cyclo[C(CH₂CH₃)(O)CHCHCHCHCH]* + O* → cyclo[C(CH₂CH₃)(O)CCHCHCHCH]* + OH* on Mo(321) was studied in harmonic transition-state theory on r²SCAN+rVV10//rev-vdW-DF2 (remark: the same calculation in rev-vdW-DF2 missed its lab check on barriers), where its log10 of the forward reaction rate per site in s⁻¹ at unit coverages and 200 °C equals -3.3, its log10 of the forward reaction rate per site in s⁻¹ at unit coverages and 300 °C equals -0.5, its log10 of the forward reaction rate per site in s⁻¹ at unit coverages and 400 °C equals 1.5 and its log10 of the reverse rate constant in s⁻¹ at 300 °C, per site at unit coverages equals 3.6.
Within HSE06 on r²SCAN geometries, an O atom (of a hydroxyl; neighbours In at 2.12 Å (which has 4 O), In at 2.41 Å (6 O), In at 2.58 Å (5 O); H at 1.006 Å; 1.01 Å from the defect) at an O vacancy holding two H (charge +2; as one H on metal and a hydroxyl; the missing O was bonded to 2 Ga and 1 Zn; nearest metals Ga at 1.9 Å, Ga at 1.9 Å, Zn at 2.6 Å, In at 3.6 Å and Ga at 3.8 Å) in amorphous InGaZnO₄ with a low mass density of 5.24 g cm⁻³ (remark: such values missed their lab check; a learned potential made the glass) is found to have a ¹⁷O quadrupole coupling C_Q (eQV_zz/h) of -3.85 MHz and a η (EFG) of 0.68.
Within ωB97M-V//ωB97X-D3(BJ), the gas-phase ion-pair formation e⁻ + TaCl4 → TaCl3⁺ + Cl⁻ + e⁻ (remark: not checked against measurements) is found to have a thermodynamic threshold (T = 0 K) of 8.38 eV.
Within LAK on r²SCAN geometries, a Zn atom (bonded to 3 O; to 4 O without the defect; 1.96 Å from the defect) at an O vacancy (charge 0; the missing O was bonded to 4 Zn; nearest metals Zn at 1.5 Å, Zn at 1.7 Å, Zn at 2.0 Å, Zn at 2.1 Å and Zn at 2.8 Å) in amorphous Ga-Zn-O with Ga:Zn = 1:5 (remark: such values missed their lab check; a learned potential made the glass) is found to have a ⁶⁷Zn NMR quadrupolar coupling parameter C_Q of 24.1 MHz.